Calculated properties

| Crystal | Symmetry | Case | Functional | net spin moment [μB per atom] |
|---|---|---|---|---|
| La6MnZnN2 | I4/mmm | +2.4% biaxial strain in the (110) plane | HSE06 | 0.20 |
| copper cobalt iodide (Cu2CoI4) | I-42m | - | PBEsol+SOC | 0.00 |
| Ti5Cu3 | P-4m2 | - | vdW-DF | 0.09 |
| LaCo3Pd2 | Cmmm | -2% uniaxial strain along [010] | PBEsol | 0.77 |
| zircon-type GdVO4 | - | - | PBEsol | 1.17 |
| iron lead silicide (Fe3PbSi2) | P-6m2 | - | AM05 | 0.79 |
| cesium barium manganese bromide (Cs2BaMnBr6) | P-3m1 | - | LDA | 0.50 |
| intermetallic Fe5Co | Cmmm | in the Fe5Ir lattice | r²SCAN | 2.56 |